Simulation summary

low-cristobalite SiO2(101) with surface fluorine at an areal density of 4.9 nm⁻², Hf atom (bonded to 4 Cl, and to F of the surface) of intact adsorbed HfCl4, coverage 0.61 per nm² | PBEsol ΔSCF on r2SCAN+rVV10 geometries (remark: its lab check passed, but had no case like this; its calibration, in a metal, may not carry over; less sure for a transition metal in a compound) | core-level Hf 4f7/2 binding energy (from the vacuum level of the adsorbate-free surface, calibrated to one measured line) 23.24 eV